First-principles data

Calculations on Sr3Al2P4 (Pnnm) with r2SCAN+rVV10 yield a mean Bader basin volume (Sr) of 19.6 Å³, a mean Bader basin volume (Al) of 7.0 Å³ and a mean Bader basin volume (P) of 38.0 Å³.
With r²SCAN, we obtain for Y14Ge4O29F5 (P1) an energy above hull of 108 meV/atom, a cohesive energy of 6.33 eV/atom and a density of 4.79 g/cm³.
With r²SCAN, we obtain for Ag2Au9Ga4 (P-3m1) a states at the Fermi level of 0.33 per eV per atom.
Calculations on Ce3AlVS7 (P6_3) with r²SCAN yield an energy of formation of -2.04 eV per atom.
Calculations on SrNi5Zn7 (Imm2) with r²SCAN yield a permittivity at 633 nm (ε1) of -6.6 and a permittivity at 633 nm (ε2) of 18.
Calculations on CuCdF5 (P-1) with r²SCAN yield an electrons per atom (filled shells, Cu 3d) of 8.7, a band centre from the valence band top (filled shells, Cu 3d) of -3.64 eV, an electrons per atom (filled shells, Cd 4d) of 9.9, a band centre from the valence band top (filled shells, Cd 4d) of -5.19 eV, an electrons per atom (filled shells, F 2p) of 5.7 and a band centre from the valence band top (filled shells, F 2p) of -2.44 eV.
With r²SCAN, we obtain for YPd2Sn (P6_3/mmc) a unscreened plasma energy of free electrons of 5.14 eV, a least unscreened plasma energy over polarisations of 3.71 eV, a lowest plasmon of 2.15 eV, a width of clear window above plasmon of 0.00 eV, a plasmonic quality −ε1/ε2 at 633 nm of 1.0 and a sunlight absorbed by an opaque piece of 41 %.
Calculations on C18H8F6N2 (P2_1/c) with r2SCAN+rVV10 yield a field gradient Vzz (N) of -8.44 ×10²¹ V/m², a field gradient's asymmetry (N) of 0.12, a quadrupole coupling size (N) of 4.17 MHz and a highest NQR line (N) of 3.25 MHz.
Calculations on NiCuZn2 (P4/mmm) with r²SCAN yield a width of hyperbolic range of 0.00 eV and a mean interband ε2 from 800 to 2500 nm of 22.
Calculations on digallium trisulfide (P6_122) with r²SCAN yield a mean Bader charge (Ga) of 1.33 e and a mean Bader charge (S) of -0.88 e.
With r²SCAN, we obtain for LaCoAl5 (P4/mmm) a resistivity times mean free path along worst axis of 56.8 ×10⁻¹⁶ Ω m².
With r²SCAN, we obtain for YScCuGa (F-43m) a wavelength (dip in reflectance) of 480 nm and a reflectance (dip in reflectance) of 40 %.
Calculations on MnCo6As4 (P-6m2) with r²SCAN yield a plasma frequency of 2.81 eV, a rms Fermi velocity of 3.01 ×10⁵ m/s, a resistivity times mean free path of 23.0 ×10⁻¹⁶ Ω m², a lowest plasma frequency of 2.79 eV, a highest plasma frequency of 2.85 eV and a resistivity times mean free path along best axis of 20.6 ×10⁻¹⁶ Ω m².
With r2SCAN+rVV10, we obtain for NaCuTeSe3 (P21/m) a states at the Fermi level per eV per atom of its element (Cu 3d) of 0.22, a states at the Fermi level per eV per atom of its element (Te 5s) of 0.001, a states at the Fermi level per eV per atom of its element (Te 5p) of 0.082 and a states at the Fermi level per eV per atom of its element (Se 4p) of 0.12.
With r²SCAN, we obtain for alpha-calcium zinc phosphate an elastic constant (C11) of 122 GPa, an elastic constant (C12) of 55.2 GPa, an elastic constant (C13) of 42.0 GPa, an elastic constant (C22) of 107 GPa, an elastic constant (C23) of 50.0 GPa and an elastic constant (C33) of 104 GPa.
Calculations on TlCrGeS3 (P2_1/m) with r2SCAN shifted to the HSE06 gap yield a refractive index at 589 nm (at 6° from c) of 3.37, a refractive index at 589 nm (along b) of 3.81 and a refractive index at 589 nm (nearly perpendicular to the bc plane) of 3.84.
With r²SCAN, we obtain for HfZrTiNb (P4mm) a states at the Fermi level per eV per atom of its element (Hf 5d) of 1.09, a states at the Fermi level per eV per atom of its element (Zr 4d) of 1.27, a states at the Fermi level per eV per atom of its element (Ti 3d) of 0.96 and a states at the Fermi level per eV per atom of its element (Nb 4d) of 0.88.
With r²SCAN, we obtain for BaCd2Ti2O7 (Imm2) a mean Bader charge (Ba) of 1.62 e, a mean Bader charge (Cd) of 1.28 e, a mean Bader charge (Ti) of 2.28 e and a mean Bader charge (O) of -1.25 e.
With r²SCAN, we obtain for ScTaIr2Sb2 (Pmn2_1) an electron mass (along c) of 0.46 m_e, an electron mass (along a) of 0.71 m_e and an electron mass (along b) of 0.97 m_e.
Calculations on Sr2Ca4Bi3F2 (I4/mmm) with r2SCAN+rVV10 yield a quadrupole coupling size (Ca) of 1.93 MHz, a highest NQR line (Ca) of 0.414 MHz, a field gradient Vzz (F) of -2.59 ×10²¹ V/m² and a field gradient's asymmetry (F) of 0.00.
Calculations on Rb3CdH5 (I4/mcm) with r2SCAN shifted to the HSE06 gap yield a refractive index at 589 nm (across c) of 1.74 and a refractive index at 589 nm (along c) of 1.76.
With r²SCAN, we obtain for Sr2Pd4Ga3Sn (P-4m2) a width of hyperbolic range of 0.00 eV and a mean interband ε2 from 800 to 2500 nm of 44.
Calculations on cubic tricesium antimonide (Fm-3m) with r2SCAN+rVV10 yield a mean electron mass of 0.50 electron masses.
Calculations on NbWCo (Fddd) with r²SCAN yield a mean Bader charge (Nb) of 0.90 e, a mean Bader charge (W) of 0.08 e and a mean Bader charge (Co) of -0.98 e.